Simulation summary

r²SCAN run on Rb2BaPu3O12 in R-3m finished: in-plane electron effective mass m*ab = 6.1 m₀
r²SCAN+U run on Tl2NiHfO6 in R3 finished: average QTAIM charge of Tl = 1.58 e, average QTAIM charge of Ni = 1.37 e, average QTAIM charge of Hf = 2.69 e, average QTAIM charge of O = -1.21 e
r²SCAN run on PdAg4Sn in C2/m finished: real part of the dielectric constant at a wavelength of 633 nm = -11, imaginary part of the relative permittivity at 633 nm = 9.9
r²SCAN+U shifted to the HSE06 gap run on MgCoTeO6 in P-31c finished: RI at 589 nm (polarization ⊥ c) = 2.51, n (E ∥ c, λ = 589 nm) = 2.20
r²SCAN run on Mg2CoGa in P63/mmc finished: Co 3d orbital occupancy per atom = 8.1, DOS-weighted average of E − EF over occupied Co 3d states = -1.46 eV, Ga 4s orbital occupancy per atom = 1.5, DOS-weighted average of E − EF over occupied Ga 4s states = -6.51 eV, Ga 4p orbital occupancy per atom = 3.1, DOS-weighted average of E − EF over occupied Ga 4p states = -2.70 eV
r²SCAN+rVV10 run on Cs5GeP3 in Pnma finished: calculated Eg (direct) = 1.28 eV
r²SCAN+rVV10 run on Cs4RbK3Cl8 in R-3m finished: electron DOS mass mde = 0.43 m₀, effective conduction band density of states (300 K) = 7.2e+18 per cm³, energy separation between the two lowest conduction bands = 0.36 eV, hole effective mass mh* = 5.5 m₀, hole density-of-states effective mass = 9.8 m₀, effective density of states in the valence band at room temperature = 7.7e+20 per cm³
r²SCAN run on CoGe in C2/m finished: Co 3d orbital occupancy per atom = 8.0, DOS-weighted average of E − EF over occupied Co 3d states = -2.28 eV, Ge 4s orbital occupancy per atom = 1.4, DOS-weighted average of E − EF over occupied Ge 4s states = -9.79 eV, Ge 4p orbital occupancy per atom = 2.8, DOS-weighted average of E − EF over occupied Ge 4p states = -5.17 eV
r²SCAN+rVV10 shifted to the HSE06 gap run on Cs2TeS2 in Cmc21 finished: long-wavelength refractive index = 2.21, clamped-ion dielectric permittivity ε(∞) = 4.90, real part of the complex refractive index at 589 nm = 2.51, Δn (long-wavelength limit) = 0.414, Δn at 589 nm = 0.664, photon energy at which the direct absorption coefficient reaches 1 μm⁻¹ = 2.16 eV
r²SCAN run on Li6MnSe4 in P63mc finished: average QTAIM charge of Li = 0.89 e, average QTAIM charge of Mn = 0.97 e, average QTAIM charge of Se = -1.58 e
r²SCAN run on Sr2AuZn3Sn4 in P-4m2, 119Sn Mössbauer spectrum finished: site-averaged isomer shift δIS (CaSnO3 or SnO2 reference) = 2.05 mm/s
r²SCAN run on ZrTi5Fe6 in Cmmm finished: imaginary part of the interband dielectric function at 3 eV = 33, imaginary part of the interband dielectric function at 5 eV = 12
r²SCAN run on Ti3NTe in Cmcm finished: net spin magnetic moment including spin–orbit interaction = 0.38 μB per formula unit
r²SCAN run on Rh2IrGe4 in C2/m (remark: metallic, and in good metals electrons carry most of the heat) finished: K/μ = 2.29, longitudinal sound velocity vL = 4.72 km s⁻¹, shear-wave speed cs = 2.48 km s⁻¹, average elastic wave velocity vm = 2.77 km s⁻¹, ΘD = 319 K, minimum lattice contribution to the thermal conductivity = 0.80 W/mK
r²SCAN+rVV10 shifted to the HSE06 gap run on RbLi(NH2)2 in Pnma finished: long-wavelength refractive index = 1.65, clamped-ion dielectric permittivity ε(∞) = 2.73, real part of the complex refractive index at 589 nm = 1.67, Δn (long-wavelength limit) = 0.018, Δn at 589 nm = 0.022, reciprocal dispersive power = 39
r²SCAN run on Sr2PtAmO6 in P21/c finished: electron DOS mass mde = 6.6 m₀, effective conduction band density of states (300 K) = 4.2e+20 per cm³, separation between the lowest conduction band and the next one of the same spin = 0.00 eV, energy offset to the CBM of the other spin channel = 1.58 eV, hole effective mass mh* = 2.8 m₀, hole density-of-states effective mass = 4.8 m₀
HSE run on PrSmBr5 in P21/m (remark: 4f levels left out) finished: calculated Eg (direct) = 1.04 eV
r²SCAN+rVV10 run on YSn2Te4 in Cmcm finished: cell volume per atom = 31.9 Å3/atom
r²SCAN run on MgAg2In in P63/mmc finished: imaginary part of the interband dielectric function at 0.5 eV = 18, imaginary part of the interband dielectric function at 0.75 eV = 14, imaginary part of the interband dielectric function at 1 eV = 9.5, imaginary part of the interband dielectric function at 1.25 eV = 9.7, imaginary part of the interband dielectric function at 1.5 eV = 15, imaginary part of the interband dielectric function at 2 eV = 32
r²SCAN+U+rVV10 shifted to the HSE06 gap run on C12H18Fe3N4O18 in P-1 finished: long-wavelength refractive index = 1.82, clamped-ion dielectric permittivity ε(∞) = 3.33, real part of the complex refractive index at 589 nm = 1.59, Δn (long-wavelength limit) = 0.477, Δn at 589 nm = 0.661, photon energy at which the direct absorption coefficient reaches 1 μm⁻¹ = 1.56 eV
r²SCAN+rVV10 run on SnVSe4 in C2/m finished: plasma frequency = 1.76 eV, RMS Fermi velocity = 2.23 ×10⁵ m/s, electrical resistivity times electron MFP = 39.8 ×10⁻¹⁶ Ω m², plasma frequency along the direction where it is lowest = 0.91 eV, maximum plasma energy ħω_p = 2.34 eV, ρλ product along the best axis = 24.2 ×10⁻¹⁶ Ω m²
r²SCAN run on YPd4Ga2Al in R-3m finished: Y 4d partial density of states at the Fermi level per eV per Y atom = 0.69, Pd 4d partial density of states at the Fermi level per eV per Pd atom = 0.21, Ga 4s partial density of states at the Fermi level per eV per Ga atom = 0.069, Ga 4p partial density of states at the Fermi level per eV per Ga atom = 0.37, Al 3p partial density of states at the Fermi level per eV per Al atom = 0.24
r²SCAN shifted to the HSE06 gap run on copper metaborate CuB2O4 finished: RI at 589 nm (polarization ⊥ c) = 1.81, n (E ∥ c, λ = 589 nm) = 1.76; vs observed: refractive index 1.75 (at 589 nm)
r²SCAN+rVV10 run on Tl2TiI4Br2 in C2/m finished: calculated Eg (direct) = 1.02 eV, calculated Eg (with SOC) = 0.93 eV